First-principles data

crystal & symmetry & theory & K_0 [GPa] \\
\hline
KTaN2 & No. 227 & PET-MAD-S 1.6+D3(BJ) (machine-learned potential) & 104 \\
Ti2Ni4ZnAl & P-3m1 & DFT (r2SCAN) & 169 \\